Formula, Case, Theory, Remark, Harmonic vibrational frequency of the band's lowest mode [cm-1], Harmonic wave number of the uppermost mode in the band [cm-1]
α-cristobalite SiO2(101) with 4.9 single silanols per nm², "band of the umbrella of CH3 bonded to Si (3 modes per cell) at the reacting site before the step O-SiMe3* + MgCp2 → O-Mg(C5H5)* + Si(C5H5)Me3 (earlier: SiMe3(NMe2) binds at O-H and loses NMe2 as HNMe2), 1.6 nm² cell", r2SCAN+rVV10, such values missed their lab check in r2SCAN+rVV10, 1268, 1279